Simulation summary

Task: estimate the r²SCAN result for Sc2Cu3 in Cmce.
Answer: Bader partial charge averaged over Sc sites 1.50 e and Bader partial charge averaged over Cu sites -1.00 e

Q: What does r²SCAN give for SmCuW₂O₈ in P-1?
A: The Bader partial charge averaged over Sm sites is 2.33 e, the Bader partial charge averaged over Cu sites is 0.83 e, the Bader partial charge averaged over W sites is 3.05 e and the Bader partial charge averaged over O sites is -1.16 e.

Task: estimate the r²SCAN result for AuAs₂ in C2/c.
Answer: Bader partial charge averaged over Au sites -0.15 e and Bader partial charge averaged over As sites 0.08 e

Task: estimate the r²SCAN result for Dy₂O₂(CN₂) in P-3m1.
Answer: Bader partial charge averaged over Dy sites 2.18 e, Bader partial charge averaged over C sites 1.76 e, Bader partial charge averaged over O sites -1.40 e and Bader partial charge averaged over N sites -1.66 e

Task: estimate the r²SCAN result for TlCu2Te2 in I4/mmm.
Answer: Bader partial charge averaged over Tl sites 0.50 e, Bader partial charge averaged over Cu sites 0.23 e and Bader partial charge averaged over Te sites -0.48 e

Task: estimate the r²SCAN result for Ca4Ni2RhC5 in C2/m.
Answer: Bader partial charge averaged over Ca sites 1.45 e, Bader partial charge averaged over Ni sites -0.20 e, Bader partial charge averaged over Rh sites -0.51 e and Bader partial charge averaged over C sites -0.98 e

Task: estimate the r2SCAN+rVV10 result for C10H14N2O5 in P1.
Answer: Bader partial charge averaged over C sites 0.62 e, Bader partial charge averaged over H sites 0.17 e, Bader partial charge averaged over O sites -1.19 e and Bader partial charge averaged over N sites -1.32 e

Q: What does r²SCAN give for Ca₄Nb₂O₉ in P2₁/c?
A: The Bader partial charge averaged over Ca sites is 1.59 e, the Bader partial charge averaged over Nb sites is 2.83 e and the Bader partial charge averaged over O sites is -1.34 e.

Task: estimate the r²SCAN result for Ti₄NiSb₂ in I4/mcm.
Answer: Bader partial charge averaged over Ti sites 1.11 e, Bader partial charge averaged over Ni sites -1.67 e and Bader partial charge averaged over Sb sites -1.39 e

Q: What does r²SCAN give for La8O8Te3Se in P4/mmm?
A: The Bader partial charge averaged over La sites is 2.02 e, the Bader partial charge averaged over O sites is -1.35 e, the Bader partial charge averaged over Te sites is -1.32 e and the Bader partial charge averaged over Se sites is -1.40 e.

Q: What does r2SCAN+rVV10 give for RbCuThTe₃ in Cmcm?
A: The Bader partial charge averaged over Rb sites is 0.80 e, the Bader partial charge averaged over Cu sites is 0.16 e, the Bader partial charge averaged over Th sites is 2.03 e and the Bader partial charge averaged over Te sites is -1.00 e.

Q: What does r²SCAN give for Pt₅In₂S₆ in P2₁/c?
A: The Bader partial charge averaged over Pt sites is 0.17 e, the Bader partial charge averaged over In sites is 0.72 e and the Bader partial charge averaged over S sites is -0.38 e.

Q: What does r2SCAN+U give for Cs₂NpBr₄F₂ in C2/m?
A: The Bader partial charge averaged over Cs sites is 0.88 e, the Bader partial charge averaged over Np sites is 2.43 e, the Bader partial charge averaged over Br sites is -0.69 e and the Bader partial charge averaged over F sites is -0.72 e.

Task: estimate the r2SCAN+rVV10 result for Au₃Sn₂Bi₂ in C2/m.
Answer: Bader partial charge averaged over Au sites -0.73 e, Bader partial charge averaged over Sn sites 0.67 e and Bader partial charge averaged over Bi sites 0.43 e

Task: estimate the r2SCAN+rVV10 result for BaSeS₂ in C2/c.
Answer: Bader partial charge averaged over Ba sites 1.47 e, Bader partial charge averaged over Se sites -0.01 e and Bader partial charge averaged over S sites -0.73 e

Task: estimate the r²SCAN result for YPd₂Ga₂ in I4/mmm.
Answer: Bader partial charge averaged over Y sites 1.77 e, Bader partial charge averaged over Pd sites -0.79 e and Bader partial charge averaged over Ga sites -0.09 e